Simulation summary

(010)-oriented Ni7Al3 surface (C2/m), thickness t = 5.4 Å by r²SCAN -> E_surf 2.3 J/m2
(100)-oriented Nb2Rh surface (I4/mcm), thickness t = 6.2 Å by HSE06 -> computed band gap 0.0 eV
(001)-oriented YAsTe surface (Pnma), thickness t = 8.0 Å by BEEF-vdW -> workfunction 5.0 eV
YbNi4Au (F-43m), neutral Ni-site vacancy (VNi), cell size N_atoms = 24 by PBEsol -> mean outward relaxation of the nearest neighbours around the defect 0.015 Å, largest displacement of a host atom 0.066 Å
AuSb (Pnma), (001) surface, 11.2 Å film by PBEsol -> workfunction 4.8 eV
Ta3Ir3RuAl (I4/mmm) by r²SCAN (remark: doubtful) -> mixing enthalpy with respect to P4/mmm Ta3Ru4Al and P4/mmm Ta3Ir4Al 27.00 meV per atom
CsAuClF2 (C2/m) by PBEsol+D3(BJ) (remark: doubtful) -> electron effective mass m* 6.28 m_0
Ba2As, (100)-oriented film, ~10 Å thick, outermost Ba replaced by Ca by HISS+SOC -> computed band gap 0.0 eV
ordered PbSe0.5Te0.5 (P2/m) by LDA -> computed energy separation between the highest filled and lowest empty states 0.427 eV
Sc6Co3AsP2 (C2) by BLYP -> near-Fermi-level density of states (DOS, window half-width ≈ 0.4 eV) 0.708 states/eV per atom
(110)-oriented Ti3PN surface (Cmcm), thickness t = 12.1 Å by r²SCAN -> near-Fermi-level density of states (DOS, window half-width ≈ 0.2 eV) 0.614 states/eV per atom
MgCdHg4S6 (Cm) by PBEsol -> electron effective mass m* 0.05 m_0
AgCuSn (F-43m) by PBEsol -> compression modulus 93 GPa
CoAu5In4 (Cm), (010) surface, 6.6 Å film by PBEsol (remark: doubtful) -> average nearest-neighbour interatomic distance 2.673 Å, height difference between the highest and lowest nuclei in the film 5.096 Å, shortest interatomic contact 2.542 Å
MgZnO2 (Pmma) by r2SCAN+D4 -> average volume per atom 9 Å³ per atom
TiW3N4 (Imm2), neutral N interstitial (N_{i}), cell size N_atoms = 32 by r²SCAN -> near-Fermi-level density of states (DOS, window half-width ≈ 0.4 eV) 0.336 states/eV per atom
Co2IrNi3GeSi5 (Pmm2) by LDA -> near-Fermi-level density of states (DOS, window half-width ≈ 0.4 eV) 0.425 states/eV per atom, spin polarization P close to the Fermi level -6.75 %, maximum local spin moment 0.413 μ_B
zircon GdVO4, Sr-for-Gd substitution (Sr_{Gd}), 1 out of 6 by PBEsol -> lattice constant a 7.229 Å, lattice constant c 6.334 Å, avg. dopant–NN distance (8 neighbors) 2.491 Å, per-atom volume change ΔV/V0 1.847 %
(0001)-oriented Pt3Te2 surface (R32), thickness t = 10.6 Å by HSE06 (remark: doubtful: it includes the strain energy of another functional's geometry) -> E_surf 1.0 J/m2
Hf4Nb2Al3C3 (C2/c), neutral C-site vacancy (VC) (site 2 of 2), vs. pure elements, 24 atoms/cell by MACE-MPA-0 (machine-learned potential) -> E_f 2.7 eV
Pt3ZnPbSb (Amm2) by r2SCAN+rVV10+SOC -> computed band gap 0.0 eV
Mg4Ga2BiSbN8 (Pm) by r²SCAN -> compression modulus 135 GPa
MgZn7O8 (Cm), neutral Zn vacancy (site 1 of 7), 32-atom cell by HSE06 -> computed widest DOS gap near the Fermi level EF 1.881 eV, computed energy separation between the highest filled and lowest empty states 0.390 eV, total spin magnetic moment of the cell 2 μ_B, maximum local spin moment 0.521 μ_B
(001)-oriented Ti5In6 surface (Immm), thickness t = 19.8 Å by HSE06 (remark: doubtful: it includes the strain energy of another functional's geometry) -> E_surf 1.5 J/m2